Computed values

Within HSE06+D3(BJ), ZrNbSnS6 in #8 (remark: doubtful: it includes the strain energy of another functional's geometry) is found to have an E_form of -1.13 eV/atom.